Calculated properties

r2SCAN+U+rVV10 predicts that SnV2Br6 in C2/m has a mean atoms-in-molecules (AIM) charge on Sn of 1.17 e, a mean atoms-in-molecules (AIM) charge on V of 1.35 e and a mean atoms-in-molecules (AIM) charge on Br of -0.64 e. HSE06 hybrid DFT gives Pd$_{8}$Sn$_{2}$Ge in Immm, no. 71 a calculated VBM–CBM gap of 0.0 eV.